mBEEF run on PdLiKF₆ [P312] finished: formation energy per atom = -2.4 eV/atom
HSE06 run on SnAu2Sb [Pm] (remark: doubtful: it includes the strain energy of another functional's geometry) finished: formation energy per atom = 0.0 eV/atom
GGA-PBEsol run on Cu2GeS3 [Imm2] finished: formation energy per atom = -0.4 eV/atom; vs experiment: Cu2GeS3 (Cc): formation enthalpy = -226 kJ/mol, or -0.39 eV/atom (298 K, EMF)
rVV10 run on W₇Ge [Pm3̄] finished: formation energy per atom = 0.2 eV/atom
LDA run on TaHfGe₄ [C2/m] finished: formation energy per atom = -0.3 eV/atom
rev-vdW-DF2 run on SrAu2Ge2 [I4/mmm] finished: formation energy per atom = -0.5 eV/atom
r2SCAN+rVV10 run on ordered Zn₀.₄Mg₀.₆Te [I4̄m2] (remark: doubtful: it includes the strain energy of another functional's geometry) finished: formation energy per atom = -0.8 eV/atom
PET-OMat-S (machine-learned potential) run on Sn₂MgS₂Se [Immm] finished: formation energy per atom = -0.7 eV/atom
PET-OMat-S (machine-learned potential) run on Y₅Te [P4/mmm] finished: formation energy per atom = -0.4 eV/atom
r²SCAN run on TeSe₃O₈ [C2] finished: formation energy per atom = -0.8 eV/atom
MACE-MPA-0 (machine-learned potential) run on LaNi2Ga2 [I4/mmm] finished: formation energy per atom = -0.6 eV/atom
MACE-MPA-0 (machine-learned potential) run on PtRuHfSc [F4̄3m] finished: formation energy per atom = -0.9 eV/atom